Relaxed structures from a DFT study of CoCp(CO)2 adsorbed on 4H-SiC(0001), with one H on each top Si atom

They can include metastable forms and reference structures, such as a clean host or a free molecule. Learned potentials proposed many of the starting structures, and made any amorphous part.

A slab (C55CoH29O2Si48), relaxed in r2SCAN+rVV10 with the first 36 atoms held:
135
Lattice="10.6518 0 0 -5.3259 9.2248 0 0 0 32" pbc="T T F"
H 0 0 5
H 5.326 0 5
H 2.663 1.537 5
H 7.989 1.537 5
H 0 3.075 5
H 5.326 3.075 5
H -2.663 4.612 5
H 2.663 4.612 5
H 0 6.15 5
H 5.326 6.15 5
H -2.663 7.687 5
H 2.663 7.687 5
C 0 0 6.098
C 5.326 0 6.098
C 2.663 1.537 6.098
C 7.989 1.537 6.098
C 0 3.075 6.098
C 5.326 3.075 6.098
C -2.663 4.612 6.098
C 2.663 4.612 6.098
C 0 6.15 6.098
C 5.326 6.15 6.098
C -2.663 7.687 6.098
C 2.663 7.687 6.098
Si 3.551 0 6.729
Si 8.877 0 6.729
Si 0.888 1.537 6.729
Si 6.213 1.537 6.729
Si -1.775 3.075 6.729
Si 3.551 3.075 6.729
Si 0.888 4.612 6.729
Si 6.213 4.612 6.729
Si -1.775 6.15 6.729
Si 3.551 6.15 6.729
Si -4.438 7.687 6.729
Si 0.888 7.687 6.729
C 3.551 0 8.617
C 8.877 0 8.617
C 0.888 1.537 8.617
C 6.214 1.537 8.617
C -1.775 3.075 8.617
C 3.551 3.075 8.617
C 0.888 4.612 8.617
C 6.214 4.612 8.617
C -1.775 6.15 8.617
C 3.551 6.15 8.617
C -4.438 7.687 8.617
C 0.888 7.687 8.617
Si 0 0 9.245
Si 5.326 0 9.246
Si 2.663 1.538 9.246
Si 7.989 1.537 9.246
Si 0 3.075 9.246
Si 5.326 3.075 9.246
Si -2.663 4.612 9.246
Si 2.663 4.612 9.246
Si 0 6.15 9.246
Si 5.326 6.149 9.246
Si -2.663 7.687 9.246
Si 2.663 7.687 9.246
C 0 0 11.129
C 5.326 0 11.129
C 2.663 1.538 11.129
C 7.989 1.537 11.129
C 0 3.075 11.129
C 5.326 3.075 11.13
C -2.663 4.612 11.129
C 2.663 4.612 11.13
C 0 6.15 11.13
C 5.326 6.149 11.129
C -2.663 7.687 11.129
C 2.663 7.687 11.129
Si 1.776 0 11.762
Si 7.101 0 11.764
Si -0.887 1.538 11.762
Si 4.439 1.538 11.764
Si 1.776 3.075 11.765
Si 7.102 3.075 11.764
Si -0.887 4.612 11.764
Si 4.438 4.612 11.765
Si -3.55 6.149 11.764
Si 1.776 6.149 11.765
Si -0.887 7.687 11.764
Si 4.438 7.686 11.762
C 1.776 0 13.655
C 7.101 0 13.657
C -0.887 1.537 13.655
C 4.439 1.538 13.655
C 1.776 3.075 13.657
C 7.103 3.075 13.656
C -0.887 4.612 13.655
C 4.439 4.612 13.657
C -3.55 6.149 13.657
C 1.776 6.15 13.657
C -0.888 7.688 13.655
C 4.438 7.686 13.654
Si 5.325 0.001 14.273
Si 2.664 1.538 14.273
Si 7.989 1.538 14.27
Si 0 3.076 14.274
Si 5.327 3.074 14.275
Si -2.661 4.612 14.273
Si 2.663 4.612 14.277
Si 5.326 6.149 14.274
Si 0 6.15 14.275
Si -2.663 7.688 14.269
Si 2.663 7.686 14.274
Si -5.326 9.223 14.264
H 5.324 0.002 15.764
H 2.663 1.536 15.764
H 7.992 1.537 15.762
H -0.001 3.073 15.764
H 5.331 3.072 15.763
H -2.66 4.611 15.764
H 2.662 4.611 15.767
H -0.004 6.153 15.763
H 5.326 6.154 15.765
H -2.664 7.69 15.762
H 2.667 7.688 15.765
H 5.322 9.216 15.754
H 9.852 1.249 17.689
H -3.78 9.157 17.667
O 4.186 3.151 18.256
O 0.564 5.164 18.26
C 1.126 0.484 18.493
C -0.099 1.171 18.504
C 3.09 2.893 18.499
C 0.925 4.097 18.501
Co 1.463 2.514 18.88
C 1.752 0.685 19.773
C -0.236 1.799 19.793
H 2.717 0.298 20.061
H -1.065 2.419 20.097
C 0.888 1.461 20.59
H 1.072 1.772 21.606

A slab (C55CoH29O2Si48), relaxed in r2SCAN+rVV10 with the first 36 atoms held:
135
Lattice="10.6518 0 0 -5.3259 9.2248 0 0 0 32" pbc="T T F"
H 0 0 5
H 5.326 0 5
H 2.663 1.537 5
H 7.989 1.537 5
H 0 3.075 5
H 5.326 3.075 5
H -2.663 4.612 5
H 2.663 4.612 5
H 0 6.15 5
H 5.326 6.15 5
H -2.663 7.687 5
H 2.663 7.687 5
C 0 0 6.098
C 5.326 0 6.098
C 2.663 1.537 6.098
C 7.989 1.537 6.098
C 0 3.075 6.098
C 5.326 3.075 6.098
C -2.663 4.612 6.098
C 2.663 4.612 6.098
C 0 6.15 6.098
C 5.326 6.15 6.098
C -2.663 7.687 6.098
C 2.663 7.687 6.098
Si 3.551 0 6.729
Si 8.877 0 6.729
Si 0.888 1.537 6.729
Si 6.213 1.537 6.729
Si -1.775 3.075 6.729
Si 3.551 3.075 6.729
Si 0.888 4.612 6.729
Si 6.213 4.612 6.729
Si -1.775 6.15 6.729
Si 3.551 6.15 6.729
Si -4.438 7.687 6.729
Si 0.888 7.687 6.729
C 3.551 0 8.617
C 8.877 0 8.617
C 0.888 1.537 8.617
C 6.214 1.537 8.617
C -1.775 3.075 8.617
C 3.551 3.075 8.617
C 0.888 4.612 8.617
C 6.214 4.612 8.617
C -1.775 6.15 8.617
C 3.551 6.15 8.617
C -4.438 7.687 8.617
C 0.888 7.687 8.617
Si 0 0 9.245
Si 5.326 0 9.246
Si 2.663 1.537 9.246
Si 7.989 1.537 9.246
Si 0.001 3.075 9.246
Si 5.326 3.075 9.246
Si -2.663 4.612 9.246
Si 2.663 4.612 9.246
Si 0.001 6.15 9.246
Si 5.326 6.149 9.246
Si -2.663 7.687 9.246
Si 2.663 7.687 9.246
C 0 0 11.129
C 5.326 0 11.129
C 2.664 1.537 11.129
C 7.989 1.537 11.129
C 0.001 3.075 11.129
C 5.326 3.075 11.129
C -2.663 4.612 11.129
C 2.663 4.612 11.13
C 0.001 6.15 11.13
C 5.327 6.149 11.129
C -2.663 7.687 11.129
C 2.663 7.687 11.13
Si 1.776 0 11.762
Si 7.101 -0.001 11.764
Si -0.887 1.538 11.762
Si 4.439 1.537 11.764
Si 1.776 3.075 11.765
Si 7.102 3.075 11.764
Si -0.887 4.612 11.764
Si 4.439 4.612 11.764
Si -3.55 6.149 11.764
Si 1.776 6.149 11.766
Si -0.887 7.687 11.764
Si 4.438 7.686 11.762
C 1.776 -0.001 13.655
C 7.101 -0.001 13.658
C -0.887 1.537 13.655
C 4.439 1.538 13.655
C 1.776 3.074 13.657
C 7.103 3.075 13.656
C -0.887 4.612 13.656
C 4.439 4.612 13.656
C -3.55 6.149 13.657
C 1.776 6.149 13.659
C -0.887 7.688 13.656
C 4.438 7.686 13.654
Si 5.325 0.001 14.274
Si 2.664 1.537 14.274
Si 7.99 1.537 14.27
Si 0.001 3.075 14.273
Si 5.327 3.075 14.275
Si -2.661 4.611 14.273
Si 2.664 4.611 14.276
Si 0 6.15 14.277
Si 5.326 6.149 14.273
Si -2.663 7.687 14.269
Si 2.663 7.686 14.274
Si 5.325 9.223 14.263
H 5.323 0.002 15.765
H 2.661 1.534 15.765
H 7.993 1.538 15.762
H -0.001 3.072 15.764
H 5.33 3.076 15.763
H -2.661 4.611 15.764
H 2.67 4.607 15.766
H -0.005 6.152 15.765
H 5.326 6.154 15.764
H -2.664 7.689 15.761
H 2.668 7.689 15.765
H 5.319 9.216 15.753
H -3.865 9.016 17.638
H -0.757 1.316 17.664
O 0.938 5.066 18.199
O 4.392 2.758 18.327
C 1.089 0.373 18.467
C -0.068 1.169 18.48
C 3.272 2.6 18.539
C 1.207 3.977 18.461
Co 1.607 2.361 18.871
C 1.726 0.508 19.75
C -0.155 1.795 19.775
H 2.652 0.035 20.038
H -0.927 2.484 20.081
C 0.931 1.353 20.572
H 1.139 1.637 21.59

A slab (C55CoH29O2Si48), relaxed in r2SCAN+rVV10 with the first 36 atoms held:
135
Lattice="10.6518 0 0 -5.3259 9.2248 0 0 0 32" pbc="T T F"
H 0 0 5
H 5.326 0 5
H 2.663 1.537 5
H 7.989 1.537 5
H 0 3.075 5
H 5.326 3.075 5
H -2.663 4.612 5
H 2.663 4.612 5
H 0 6.15 5
H 5.326 6.15 5
H -2.663 7.687 5
H 2.663 7.687 5
C 0 0 6.098
C 5.326 0 6.098
C 2.663 1.537 6.098
C 7.989 1.537 6.098
C 0 3.075 6.098
C 5.326 3.075 6.098
C -2.663 4.612 6.098
C 2.663 4.612 6.098
C 0 6.15 6.098
C 5.326 6.15 6.098
C -2.663 7.687 6.098
C 2.663 7.687 6.098
Si 3.551 0 6.729
Si 8.877 0 6.729
Si 0.888 1.537 6.729
Si 6.213 1.537 6.729
Si -1.775 3.075 6.729
Si 3.551 3.075 6.729
Si 0.888 4.612 6.729
Si 6.213 4.612 6.729
Si -1.775 6.15 6.729
Si 3.551 6.15 6.729
Si -4.438 7.687 6.729
Si 0.888 7.687 6.729
C 3.551 0 8.617
C 8.877 0 8.617
C 0.888 1.537 8.617
C 6.213 1.537 8.617
C -1.775 3.075 8.617
C 3.551 3.075 8.617
C 0.888 4.612 8.617
C 6.214 4.612 8.617
C -1.775 6.15 8.617
C 3.551 6.15 8.617
C -4.438 7.687 8.617
C 0.888 7.687 8.617
Si 0 0 9.245
Si 5.326 0 9.246
Si 2.663 1.538 9.246
Si 7.989 1.538 9.246
Si 0 3.075 9.246
Si 5.326 3.075 9.247
Si -2.663 4.612 9.246
Si 2.663 4.612 9.246
Si 0 6.15 9.246
Si 5.326 6.149 9.246
Si -2.663 7.687 9.245
Si 2.663 7.687 9.245
C 0 0 11.128
C 5.326 0 11.129
C 2.663 1.538 11.129
C 7.989 1.538 11.129
C 0 3.075 11.129
C 5.326 3.075 11.13
C -2.663 4.612 11.13
C 2.663 4.612 11.13
C 0 6.15 11.129
C 5.326 6.15 11.129
C -2.663 7.687 11.129
C 2.663 7.687 11.129
Si 1.776 0 11.762
Si 7.101 0 11.762
Si -0.888 1.538 11.763
Si 4.438 1.538 11.765
Si 1.775 3.075 11.766
Si 7.101 3.075 11.766
Si -0.888 4.612 11.764
Si 4.439 4.612 11.765
Si -3.551 6.15 11.763
Si 1.775 6.149 11.763
Si -0.887 7.687 11.763
Si 4.438 7.687 11.762
C 1.776 0 13.653
C 7.101 0 13.654
C -0.887 1.538 13.654
C 4.438 1.538 13.657
C 1.776 3.075 13.659
C 7.102 3.075 13.658
C -0.888 4.613 13.656
C 4.439 4.613 13.658
C 1.775 6.15 13.655
C -3.551 6.15 13.656
C -0.887 7.687 13.656
C 4.438 7.688 13.654
Si 0.001 0.002 14.268
Si 5.326 0.001 14.271
Si 2.663 1.537 14.275
Si 7.99 1.536 14.274
Si -0.001 3.075 14.275
Si 5.327 3.075 14.277
Si -2.662 4.613 14.276
Si 2.663 4.613 14.277
Si 0 6.149 14.273
Si 5.326 6.151 14.272
Si -2.663 7.688 14.266
Si 2.662 7.688 14.265
H 0.004 0.008 15.757
H 2.663 1.526 15.764
H 7.991 1.526 15.763
H -0.006 3.075 15.764
H 5.326 3.074 15.767
H -2.663 4.618 15.765
H 2.663 4.619 15.766
H 0.001 6.15 15.764
H 5.326 6.16 15.764
H -2.661 7.688 15.758
H 2.658 7.688 15.758
H 0.001 9.224 15.763
H 4.05 8.127 17.637
H -3.918 8.217 17.752
O 8.517 3.047 18.206
O 1.993 3.079 18.169
C 1.174 2.314 18.431
C -1.299 2.294 18.452
C 4.646 8.445 18.477
C -4.604 8.49 18.539
Co -0.05 1.186 18.842
C 4.139 8.944 19.727
C -4.237 9.01 19.832
H 3.095 9.058 19.974
H -3.227 9.183 20.17
C 10.561 0.026 20.58
H -0.147 0.41 21.585

A slab (C55CoH29O2Si48), relaxed in r2SCAN+rVV10 with the first 36 atoms held:
135
Lattice="10.6518 0 0 -5.3259 9.2248 0 0 0 32" pbc="T T F"
H 0 0 5
H 5.326 0 5
H 2.663 1.537 5
H 7.989 1.537 5
H 0 3.075 5
H 5.326 3.075 5
H -2.663 4.612 5
H 2.663 4.612 5
H 0 6.15 5
H 5.326 6.15 5
H -2.663 7.687 5
H 2.663 7.687 5
C 0 0 6.098
C 5.326 0 6.098
C 2.663 1.537 6.098
C 7.989 1.537 6.098
C 0 3.075 6.098
C 5.326 3.075 6.098
C -2.663 4.612 6.098
C 2.663 4.612 6.098
C 0 6.15 6.098
C 5.326 6.15 6.098
C -2.663 7.687 6.098
C 2.663 7.687 6.098
Si 3.551 0 6.729
Si 8.877 0 6.729
Si 0.888 1.537 6.729
Si 6.213 1.537 6.729
Si -1.775 3.075 6.729
Si 3.551 3.075 6.729
Si 0.888 4.612 6.729
Si 6.213 4.612 6.729
Si -1.775 6.15 6.729
Si 3.551 6.15 6.729
Si -4.438 7.687 6.729
Si 0.888 7.687 6.729
C 3.551 0 8.617
C 8.877 0 8.617
C 0.888 1.537 8.617
C 6.214 1.537 8.617
C -1.775 3.075 8.617
C 3.551 3.075 8.617
C 0.888 4.612 8.617
C 6.214 4.612 8.617
C -1.775 6.15 8.617
C 3.551 6.15 8.617
C -4.438 7.687 8.617
C 0.888 7.687 8.617
Si 0 0 9.246
Si 5.326 0 9.246
Si 2.663 1.537 9.246
Si 7.989 1.538 9.246
Si 0 3.075 9.246
Si 5.326 3.075 9.246
Si -2.663 4.612 9.246
Si 2.663 4.612 9.246
Si 0 6.149 9.246
Si 5.326 6.15 9.246
Si -2.663 7.687 9.246
Si 2.663 7.687 9.246
C 0 0 11.129
C 5.326 -0.001 11.129
C 2.663 1.537 11.129
C 7.989 1.538 11.129
C 0 3.074 11.13
C 5.327 3.075 11.129
C -2.663 4.612 11.13
C 2.663 4.612 11.129
C 0 6.149 11.129
C 5.326 6.149 11.13
C -2.663 7.687 11.13
C 2.663 7.687 11.129
Si 1.775 -0.001 11.764
Si 7.102 0 11.762
Si -0.887 1.537 11.765
Si 4.438 1.538 11.762
Si 1.776 3.075 11.764
Si 7.102 3.075 11.765
Si -0.888 4.612 11.765
Si 4.439 4.612 11.764
Si -3.55 6.149 11.766
Si 1.776 6.149 11.763
Si -0.888 7.686 11.764
Si 4.439 7.687 11.764
C 1.775 -0.001 13.656
C 7.102 0 13.655
C -0.887 1.536 13.657
C 4.439 1.538 13.654
C 1.776 3.074 13.656
C 7.102 3.075 13.658
C -0.887 4.611 13.657
C 4.438 4.611 13.656
C -3.55 6.15 13.658
C 1.776 6.149 13.655
C -0.887 7.686 13.656
C 4.438 7.687 13.656
Si 0 -0.001 14.274
Si 5.326 0 14.264
Si 2.663 1.536 14.269
Si 7.99 1.537 14.274
Si 0.001 3.074 14.276
Si 5.326 3.075 14.273
Si -2.662 4.613 14.277
Si 2.663 4.612 14.273
Si 0 6.148 14.274
Si 5.325 6.149 14.276
Si -2.663 7.687 14.275
Si 2.663 7.686 14.268
H 5.329 0.008 15.754
H 2.666 1.534 15.762
H 7.988 1.534 15.765
H 0.005 3.071 15.764
H 5.323 3.071 15.764
H -2.661 4.612 15.767
H 2.661 4.613 15.764
H -0.001 6.148 15.765
H 5.32 6.148 15.763
H -2.657 7.693 15.765
H 2.661 7.687 15.761
H -5.324 9.223 15.765
H 0.869 7.893 17.582
H 3.952 0.142 17.779
O -0.805 4.015 18.208
O 6.462 6.406 18.278
C 0.228 7.978 18.445
C -1.044 5.111 18.467
C -3.07 6.538 18.508
C -0.941 8.749 18.549
Co -1.406 6.737 18.871
C 0.4 7.279 19.689
H 1.197 6.587 19.91
C -1.492 8.538 19.865
H -2.404 8.98 20.235
C -0.64 7.661 20.581
H -0.775 7.316 21.593

A slab (C55CoH29O2Si48), relaxed in r2SCAN+rVV10 with the first 36 atoms held:
135
Lattice="10.6518 0 0 -5.3259 9.2248 0 0 0 32" pbc="T T F"
H 0 0 5
H 5.326 0 5
H 2.663 1.537 5
H 7.989 1.537 5
H 0 3.075 5
H 5.326 3.075 5
H -2.663 4.612 5
H 2.663 4.612 5
H 0 6.15 5
H 5.326 6.15 5
H -2.663 7.687 5
H 2.663 7.687 5
C 0 0 6.098
C 5.326 0 6.098
C 2.663 1.537 6.098
C 7.989 1.537 6.098
C 0 3.075 6.098
C 5.326 3.075 6.098
C -2.663 4.612 6.098
C 2.663 4.612 6.098
C 0 6.15 6.098
C 5.326 6.15 6.098
C -2.663 7.687 6.098
C 2.663 7.687 6.098
Si 3.551 0 6.729
Si 8.877 0 6.729
Si 0.888 1.537 6.729
Si 6.213 1.537 6.729
Si -1.775 3.075 6.729
Si 3.551 3.075 6.729
Si 0.888 4.612 6.729
Si 6.213 4.612 6.729
Si -1.775 6.15 6.729
Si 3.551 6.15 6.729
Si -4.438 7.687 6.729
Si 0.888 7.687 6.729
C 3.551 0 8.617
C 8.877 0 8.617
C 0.888 1.537 8.617
C 6.214 1.537 8.617
C -1.775 3.075 8.617
C 3.551 3.075 8.617
C 0.888 4.612 8.617
C 6.214 4.612 8.617
C -1.775 6.15 8.617
C 3.551 6.15 8.617
C -4.438 7.687 8.617
C 0.888 7.687 8.617
Si 0.001 0 9.246
Si 5.326 0 9.246
Si 2.664 1.538 9.246
Si 7.989 1.538 9.245
Si 0 3.075 9.246
Si 5.326 3.075 9.246
Si -2.663 4.613 9.245
Si 2.663 4.613 9.246
Si 0 6.15 9.246
Si 5.326 6.15 9.246
Si -2.662 7.688 9.246
Si 2.664 7.687 9.246
C 0.001 0 11.129
C 5.326 0 11.13
C 2.664 1.538 11.129
C 7.989 1.538 11.129
C 0.001 3.075 11.129
C 5.327 3.075 11.129
C -2.662 4.613 11.129
C 2.664 4.613 11.129
C 0.001 6.15 11.129
C 5.326 6.15 11.129
C -2.662 7.688 11.129
C 2.664 7.687 11.129
Si 1.776 0.001 11.764
Si 7.101 0 11.763
Si -0.887 1.538 11.763
Si 4.439 1.538 11.764
Si 1.776 3.075 11.764
Si 7.102 3.076 11.763
Si -0.887 4.613 11.764
Si 4.439 4.613 11.763
Si -3.55 6.151 11.763
Si 1.776 6.15 11.765
Si -0.887 7.687 11.765
Si 4.439 7.688 11.764
C 1.776 0.001 13.656
C 7.101 0 13.655
C -0.887 1.538 13.655
C 4.439 1.538 13.658
C 1.776 3.075 13.655
C 7.102 3.076 13.656
C -0.887 4.613 13.656
C 4.44 4.613 13.655
C -3.55 6.151 13.653
C 1.776 6.15 13.656
C -0.887 7.688 13.657
C 4.439 7.688 13.658
Si 0.001 0.001 14.27
Si 5.326 0 14.275
Si 2.663 1.539 14.274
Si 7.989 1.537 14.266
Si 0.002 3.076 14.273
Si 5.327 3.076 14.27
Si -2.662 4.615 14.271
Si 2.665 4.613 14.274
Si 5.328 6.15 14.272
Si 0.001 6.15 14.276
Si -2.663 7.688 14.275
Si 2.663 7.687 14.274
H 0 0.004 15.762
H 5.329 0.001 15.766
H 2.66 1.539 15.765
H 7.987 1.531 15.757
H 0.001 3.076 15.764
H 5.329 3.077 15.762
H -2.661 4.62 15.762
H 2.67 4.611 15.761
H 0.001 6.147 15.766
H 5.331 6.147 15.764
H -2.669 7.688 15.763
H 2.663 7.689 15.765
H 7.285 3.059 17.581
H 9.569 1.646 17.722
O 1.653 4.705 18.264
O -1.813 6.975 18.28
C 7.938 2.977 18.435
C 9.13 2.238 18.511
C 0.54 4.524 18.495
C -1.533 5.882 18.506
Co -1.113 4.259 18.866
C 7.762 3.647 19.695
C -0.96 2.44 19.822
H 6.948 4.313 19.937
H -0.031 2.019 20.172
C -1.828 3.278 20.566
H -1.687 3.609 21.582

A slab (C55CoH29O2Si48), relaxed in r2SCAN+rVV10 with the first 36 atoms held:
135
Lattice="10.6518 0 0 -5.3259 9.2248 0 0 0 32" pbc="T T F"
H 0 0 5
H 5.326 0 5
H 2.663 1.537 5
H 7.989 1.537 5
H 0 3.075 5
H 5.326 3.075 5
H -2.663 4.612 5
H 2.663 4.612 5
H 0 6.15 5
H 5.326 6.15 5
H -2.663 7.687 5
H 2.663 7.687 5
C 0 0 6.098
C 5.326 0 6.098
C 2.663 1.537 6.098
C 7.989 1.537 6.098
C 0 3.075 6.098
C 5.326 3.075 6.098
C -2.663 4.612 6.098
C 2.663 4.612 6.098
C 0 6.15 6.098
C 5.326 6.15 6.098
C -2.663 7.687 6.098
C 2.663 7.687 6.098
Si 3.551 0 6.729
Si 8.877 0 6.729
Si 0.888 1.537 6.729
Si 6.213 1.537 6.729
Si -1.775 3.075 6.729
Si 3.551 3.075 6.729
Si 0.888 4.612 6.729
Si 6.213 4.612 6.729
Si -1.775 6.15 6.729
Si 3.551 6.15 6.729
Si -4.438 7.687 6.729
Si 0.888 7.687 6.729
C 3.551 0 8.617
C 8.877 0 8.617
C 0.888 1.537 8.617
C 6.214 1.537 8.617
C -1.775 3.075 8.617
C 3.551 3.075 8.617
C 0.888 4.612 8.617
C 6.214 4.612 8.617
C -1.775 6.15 8.617
C 3.551 6.15 8.617
C -4.438 7.687 8.617
C 0.888 7.687 8.617
Si 0 0 9.246
Si 5.326 -0.001 9.246
Si 2.663 1.537 9.246
Si 7.989 1.537 9.246
Si 0 3.075 9.246
Si 5.326 3.075 9.245
Si -2.663 4.612 9.246
Si 2.663 4.612 9.246
Si 0 6.15 9.246
Si 5.326 6.15 9.246
Si -2.663 7.687 9.246
Si 2.663 7.687 9.246
C 0 0 11.129
C 2.663 1.537 11.129
C 7.989 1.537 11.129
C 0 3.075 11.129
C 5.326 3.074 11.129
C -2.663 4.612 11.129
C 2.663 4.612 11.129
C 0 6.15 11.13
C 5.326 6.15 11.129
C -2.663 7.687 11.13
C 2.663 7.687 11.129
C 0 9.224 11.129
Si 1.776 -0.001 11.765
Si 7.101 -0.001 11.764
Si -0.887 1.537 11.763
Si 4.438 1.536 11.762
Si 1.775 3.074 11.764
Si 7.102 3.075 11.762
Si -0.887 4.612 11.764
Si 4.438 4.612 11.762
Si -3.55 6.15 11.765
Si 1.776 6.15 11.764
Si -0.888 7.687 11.766
Si 4.439 7.687 11.765
C 1.776 0 13.657
C -0.888 1.538 13.655
C 4.438 1.536 13.654
C 1.775 3.074 13.657
C 7.102 3.075 13.655
C -0.887 4.612 13.654
C 4.438 4.612 13.654
C -3.551 6.149 13.657
C 1.776 6.149 13.656
C -0.888 7.686 13.658
C 4.439 7.687 13.656
C 1.775 9.224 13.657
Si 0 0 14.276
Si 5.326 -0.001 14.274
Si 2.663 1.536 14.273
Si 7.989 1.537 14.268
Si -0.001 3.075 14.272
Si 5.325 3.073 14.263
Si -2.662 4.613 14.273
Si 2.664 4.612 14.269
Si 0.001 6.149 14.276
Si 5.326 6.149 14.274
Si -2.664 7.687 14.277
Si 2.664 7.686 14.275
H -0.001 0.004 15.763
H 5.326 0.004 15.765
H 2.667 1.539 15.764
H 7.99 1.538 15.761
H -0.003 3.076 15.764
H 5.319 3.067 15.753
H -2.661 4.612 15.764
H 2.668 4.611 15.762
H 0.005 6.145 15.764
H 5.324 6.142 15.765
H -2.668 7.687 15.767
H 2.665 7.686 15.765
H 6.93 2.984 17.564
H 4.509 4.139 17.782
O -1.254 6.411 18.234
O 5.6 8.072 18.267
C 6.53 3.481 18.434
C 5.266 4.083 18.549
C -2.318 6.05 18.483
C 6.063 7.045 18.504
Co 6.752 5.519 18.872
C 7.223 3.688 19.676
H 8.23 3.363 19.888
C 5.168 4.654 19.868
H 4.32 5.204 20.247
C 6.362 4.374 20.577
H 6.592 4.664 21.589
